DFT results

[PBE+D3(BJ)] ordered Sn0.5Ge0.5 (Pmma), shear strain of +1.5% between the [100] and [010] directions (remark: doubtful): density of states N(E) averaged over approximately EF ± 0.2 eV = 0.099 states/eV per atom
[LAK] TiWCr2C2 (P4mm), under uniaxial strain of +1.5% in the [110] direction: density of states N(E) averaged over approximately EF ± 0.2 eV = 0.552 states/eV per atom
[rSCAN] L12 NbZn3 (Pm-3m): density of states N(E) averaged over approximately EF ± 0.2 eV = 0.342 states/eV per atom, mean Fermi speed = 5.553 10⁵ m/s
[DFT (LDA)] CoCu3Al3 (R3m), -1.2% (0001) biaxial strain: density of states N(E) averaged over approximately EF ± 0.2 eV = 0.524 states/eV per atom, spin polarization near the Fermi level = -3.76 %, largest on-site spin moment = 0.363 μB